## titanium gallium telluride (Ti5GaTe2) [I4/mcm]
r2SCAN results
density of states at the Fermi level with spin-orbit coupling: 0.85 per eV per atom

## Zr2Ni3AgAl2 intermetallic [P3m1]
r2SCAN results
L*: 75
color coordinate a*: -4
b*: 0.00
metric chroma C*ab: 4

## ScZrRuZn intermetallic [P4mm]
r2SCAN results
remark: metallic, and in good metals electrons carry most of the heat
bulk-to-shear modulus ratio: 2.01
longitudinal acoustic velocity: 5.32 km/s
transverse sound velocity: 2.91 km/s
vm: 3.24 km/s
Debye temperature: 370 K
κ_min: 0.91 W/mK

## europium iridium indium germanide (EuIr4In2Ge4) [I-42m]
r2SCAN results
nearest-neighbour Ir–Ge distance: 2.37 Å
nearest-neighbour Ir–In distance: 2.76 Å
nearest-neighbour Eu–Ge distance: 3.21 Å